{"formula": "elemental silicon", "case": "germanium-zinc pair (Ge_Si–Zn_Si), charge -1, spin 1/2, about Cs symmetry, nucleus: Zn with 3 Si at 2.35 Å and 1 Ge at 2.55 Å, part of the defect, 2.55 Å from the atom with the most spin", "xc": "PBEsol on HSE06 geometries", "remark": "sensitive to the k-mesh; the isotropic part lacks core polarization", "isotropic part of the zinc-67 hyperfine coupling [MHz]": 1.69, "⁶⁷Zn anisotropic hyperfine constant b (A∥ = a + 2b) [MHz]": 7.34}
{"formula": "zinc(II) oxide", "case": "manganese incorporated on the zinc sublattice, charge +1, spin 2, about Cs symmetry, nucleus: Zn with 4 O at 1.95 to 2.00 Å, 3.28 Å from the atom with the most spin", "xc": "DD-PBE0 on HSE06 geometries", "remark": "the isotropic part lacks core polarization", "isotropic part of the zinc-67 hyperfine coupling [MHz]": 1.26, "⁶⁷Zn anisotropic hyperfine constant b (A∥ = a + 2b) [MHz]": 0.18}
{"formula": "InGaZnO4", "sg": "P2/m", "case": "N on O's site next to N on O's site, Ga and Zn ordered in rows, charge +3, spin 1/2, on the O site with 2 Ga and 2 Zn at a mean 1.99 Å and the O site with 1 Ga and 3 In at a mean 2.15 Å, about Cs symmetry, nucleus: Zn with 3 O at 1.92 to 1.94 Å, 3.22 Å from the atom with the most spin, mean of 2 alike", "xc": "HSE06", "remark": "the isotropic part lacks core polarization", "isotropic part of the zinc-67 hyperfine coupling [MHz]": 3.83, "⁶⁷Zn anisotropic hyperfine constant b (A∥ = a + 2b) [MHz]": 1.18}